Computed values

Within B3LYP-D4/C-PCM, the first transition state for Si-N bond cleavage by F⁻ in the SiCN cluster model Si(OH)3-NHCH3 in water (3 further explicit waters, etchant at 1 mol/L, associative path; at this point: Si-F forms) is found to have a Si-N distance (bond to the leaving group) of 1.738 Å, a magnitude of the imaginary frequency of 157 cm-1, a Si-F distance (forming bond) of 2.219 Å and an angle between the forming bond and the bond to the leaving group of 81 degrees. Ru vacancy migration along the Σ3 [1-10](111) symmetric tilt GB of RuAl (CsCl structure) was studied in RPBE (remark: not checked against measurements), where its migration barrier (along [1-10]) equals 1.89 eV, its migration barrier (along [11-2]) equals 1.89 eV, its migration barrier in the easiest direction minus the bulk's equals -0.07 eV and its migration barrier in the easiest direction minus the bulk's, plus the segregation energy equals -0.71 eV. An O atom (bonded to 3 In and 1 Ga; 3.67 Å from the defect) at interstitial H (charge -1; as a hydroxyl; nearest metals Zn at 2.4 Å, Zn at 2.5 Å, In at 2.8 Å, In at 2.9 Å and In at 2.9 Å) in amorphous InGaZnO_x (In/Ga/Zn molar ratio 2/2/1) was studied in r2SCAN (remark: not checked against measurements; a learned potential made the glass; metals trap two of the electrons, and in HSE06 such forms are almost never as stable as charge +1; includes a lasting rearrangement of the glass; without the cell's charged background, about 0.2 eV higher per unit of positive charge; with the core hole its sign may differ), where its initial-state O 1s binding-energy shift (relative to its element's mean in the defect-free film) equals -0.07 eV and its initial-state O 1s binding-energy shift (relative to the same atom without the defect) equals -0.27 eV. Within rev-vdW-DF2, CH3CNCH3* on mixed Ru/Si-terminated RuSi(110) (CsCl structure) (remark: this method missed its lab check) is found to have a formation energy (against CH4(g), NH3(g) and H2(g)) of 2.51 eV. stepped Cu(100) with a close-packed step and a single Cu adatom was studied in transition-state theory on RPBE with r2SCAN+rVV10's prefactor (remark: the same calculation in r2SCAN+rVV10 missed its lab check on barriers; the prefactor is assumed, and may be tenfold off), where its rate per path of descending the step by exchange (25 °C) equals 1700 s⁻¹, its rate per path of descending the step by exchange (100 °C) equals 130000 s⁻¹, its rate per path of descending the step by exchange (250 °C) equals 1.8e+07 s⁻¹ and its rate per path of descending the step by exchange (400 °C) equals 2.7e+08 s⁻¹. Within ωB97M-V//ωB97X-D3(BJ), the gas-phase dissociation SiMe2Ph → SiMePh + CH3 (remark: not checked against measurements) is found to have a bond dissociation energy at 0 K of 2.55 eV. the gas-phase reaction Mg(NMe2)2 + NH3 → Mg(NH2)(NMe2) + HNMe2 was studied in PBE0-D3(BJ), where its magnitude of the transition state's imaginary frequency equals 1177 cm-1, its N-H distance in the transition state (breaking bond) equals 1.268 Å, its Mg-N distance in the transition state (breaking bond) equals 2.056 Å, its N-H distance in the transition state (forming bond) equals 1.367 Å and its Mg-N distance in the transition state (forming bond) equals 2.064 Å. The etch step (*Ge)SiHF2 + HCl(g) → *GeH + SiHClF2(g) (HCl breaking the last Si-Ge back bond) on H/Ge(111) at a coverage of one H on every top-layer Ge atom (1.25 nm² supercell) was studied in HSE06-D3(BJ)//r2SCAN+rVV10 with a CCSD(T) cluster correction (remark: not checked against measurements), where its adsorption energy before reaction (negative if bound) equals -0.20 eV, its reaction energy (from the separated reactants to the separated products) equals -0.68 eV, its reaction energy (from the separated reactants to the adsorbed products, before desorption) equals -0.89 eV and its desorption energy of the gaseous product equals 0.21 eV.